Computed values

With DFT-PBE, we obtain for NbAlCr<sub>2</sub>Se<sub>6</sub> (space group R3) (+0.75% (0001) biaxial strain) an electronic DOS in a window of about ±0.2 eV centered on the Fermi energy of 0.316 states/eV per atom, a spin polarization near the Fermi level of -57.29 % and a largest on-site spin moment of 3.100 μ_B.

With WC, we obtain for MoNbN<sub>2</sub> (space group P-6m2) (P = 20 GPa) an electronic DOS in a window of about ±0.2 eV centered on the Fermi energy of 0.346 states/eV per atom.

With revPBE+D3, we obtain for InAlNSb (space group R3m) an electronic DOS in a window of about ±0.2 eV centered on the Fermi energy of 0.240 states/eV per atom.

With DFT-PBE, we obtain for AgW<sub>4</sub> (space group Fmmm) (+2.4% (001) biaxial strain) an electronic DOS in a window of about ±0.2 eV centered on the Fermi energy of 0.584 states/eV per atom, a ΔE vs. the undeformed cell of 26.04 meV per atom and an avg. in-plane stress (+ = tension) of 10.04 GPa.

Calculations on VNb<sub>4</sub>C<sub>5</sub> (space group R-3m) with DFT-PBE yield an electronic DOS in a window of about ±0.2 eV centered on the Fermi energy of 0.421 states/eV per atom.

With DFT-r2SCAN, we obtain for MoZrH (space group Amm2) an electronic DOS in a window of about ±0.2 eV centered on the Fermi energy of 0.576 states/eV per atom and an avg. Fermi velocity v<sub>F</sub> of 5.286 10⁵ m/s.

With DFT-PBE, we obtain for TiKPI (space group R3m) an electronic DOS in a window of about ±0.2 eV centered on the Fermi energy of 0.551 states/eV per atom, an avg. Fermi velocity v<sub>F</sub> of 1.065 10⁵ m/s, a spin polarization near the Fermi level of 96.05 % and a largest on-site spin moment of 0.764 μ_B.

Calculations on Ga<sub>2</sub>AgAu (space group Fm-3m) with DFT-PBE yield an electronic DOS in a window of about ±0.2 eV centered on the Fermi energy of 0.354 states/eV per atom, an avg. Fermi velocity v<sub>F</sub> of 11.68 10⁵ m/s, an elastic stiffness c11 of 63.83 GPa, an elastic stiffness c12 of 74.26 GPa and an elastic stiffness c44 of -7.60 GPa.

Calculations on Bi<sub>2</sub>CuAgLi<sub>4</sub> (space group R3m) with DFT-PBE yield an electronic DOS in a window of about ±0.2 eV centered on the Fermi energy of 0.061 states/eV per atom.

Calculations on SnHg<sub>2</sub>BaO<sub>5</sub> (space group P3m1) with DFT (LDA) (remark: doubtful) yield an electronic DOS in a window of about ±0.2 eV centered on the Fermi energy of 0.114 states/eV per atom.

With r2SCAN+D3(BJ), we obtain for ordered Sn<sub>0.875</sub>Si<sub>0.125</sub> (space group Cm) (-0.75% (001) biaxial strain) an electronic DOS in a window of about ±0.2 eV centered on the Fermi energy of 0.040 states/eV per atom.

Calculations on ReTiS<sub>3</sub>Te (space group P3m1) with PBE+D3(BJ) yield an electronic DOS in a window of about ±0.2 eV centered on the Fermi energy of 0.813 states/eV per atom.

Calculations on B2 MgPd with DFT-PBEsol yield an electronic DOS in a window of about ±0.2 eV centered on the Fermi energy of 0.427 states/eV per atom and an avg. Fermi velocity v<sub>F</sub> of 6.138 10⁵ m/s.

With DFT-PBE, we obtain for WTiO<sub>4</sub> (space group Cmmm) (-2.4% (001) biaxial strain) an electronic DOS in a window of about ±0.2 eV centered on the Fermi energy of 0.652 states/eV per atom and an avg. in-plane stress (+ = tension) of -9.738 GPa.

Calculations on ordered Ta<sub>0.5</sub>Nb<sub>0.5</sub>WC<sub>2</sub> (space group P2/m) (+0.5% (100) biaxial strain) with DFT-r2SCAN yield an electronic DOS in a window of about ±0.2 eV centered on the Fermi energy of 0.397 states/eV per atom, a ΔE vs. the undeformed cell of 0.973 meV per atom and an avg. in-plane stress (+ = tension) of 2.961 GPa.

With DFT (LDA), we obtain for rock salt tantalum carbide (space group Fm-3m) an electronic DOS in a window of about ±0.2 eV centered on the Fermi energy of 0.310 states/eV per atom and an avg. Fermi velocity v<sub>F</sub> of 9.668 10⁵ m/s.

Calculations on hexagonal diplatinum silicide (biaxially strained by +2.4% in the (0001) plane, cell otherwise fixed) with DFT-PBEsol yield an electronic DOS in a window of about ±0.2 eV centered on the Fermi energy of 0.191 states/eV per atom, a ΔE vs. the undeformed cell of 22.59 meV per atom and an avg. in-plane stress (+ = tension) of 9.413 GPa.

With DFT-r2SCAN, we obtain for a two-dimensional (2D) nanosheet of NbTeSe an electronic DOS in a window of about ±0.2 eV centered on the Fermi energy of 0.937 states/eV per atom.

Calculations on Ni<sub>3</sub>CoGeSi<sub>3</sub> (space group Pm) (under +2.25% shear between [100] and [010]) with DFT-PBE yield an electronic DOS in a window of about ±0.2 eV centered on the Fermi energy of 0.281 states/eV per atom.

With DFT-PBE, we obtain for cubic perovskite strontium molybdate(IV) (lattice fixed to that of BaMoO<sub>3</sub>) an electronic DOS in a window of about ±0.2 eV centered on the Fermi energy of 0.407 states/eV per atom, a G<sub>VRH</sub> of 68.30 GPa, a Hill-averaged Young's modulus of 177.1 GPa, an elastic stiffness c11 of 253.3 GPa, an elastic stiffness c12 of 90.87 GPa and an elastic stiffness c44 of 60.82 GPa. When unstrained SrMoO3 (cubic perovskite, Pm-3m) is measured, the shear modulus is 70 GPa.

With AM05, we obtain for PbCdAs<sub>2</sub> (space group P-4m2) (P = 2 GPa) (remark: doubtful) an electronic DOS in a window of about ±0.2 eV centered on the Fermi energy of 0.130 states/eV per atom.

With DFT-PBE, we obtain for Al<sub>3</sub>CuTi<sub>2</sub> (space group Cm) (+1.5% (010) biaxial strain) an electronic DOS in a window of about ±0.2 eV centered on the Fermi energy of 0.761 states/eV per atom.

With DFT-PBEsol, we obtain for SnPb (space group R-3m) (R3m symmetry prior to optimization) (remark: doubtful) an electronic DOS in a window of about ±0.2 eV centered on the Fermi energy of 0.511 states/eV per atom and an avg. Fermi velocity v<sub>F</sub> of 15.14 10⁵ m/s.

With revPBE, we obtain for InCu<sub>2</sub>Ag (space group F-43m) an electronic DOS in a window of about ±0.2 eV centered on the Fermi energy of 0.266 states/eV per atom and an avg. Fermi velocity v<sub>F</sub> of 12.86 10⁵ m/s.